According to RPBE, a single W adatom on the Ta_0.75Ag_0.25 top layer of Ta(110) (remark: the same calculation in r2SCAN+rVV10 missed its lab check on metal adatoms; the added element's arrangement is assumed) has an E_ads (vs. isolated atom, negative = bound) of -5.427 eV.
According to DFT (PBEsol), a single Cu adatom on the Al_0.75Zn_0.25 top layer of Al(111) (remark: the same calculation in r2SCAN+rVV10 missed its lab check on metal adatoms; the added element's arrangement is assumed) has an E_ads (vs. isolated atom, negative = bound) of -3.193 eV.
At the RPBE level, a single Fe adatom on W(100) (remark: the same calculation in r2SCAN+rVV10 missed its lab check on metal adatoms) shows an E_ads (vs. isolated atom, negative = bound) of -4.353 eV.
At the r2SCAN+rVV10 level, a single Na adatom on Si(100)-(2×1), with one OH and one H on each dimer, and every OH on the same side of the row (remark: this method missed its lab check on metal adatoms; may depend on the cell and k-mesh) shows an E_ads (vs. isolated atom, negative = bound) of -1.818 eV.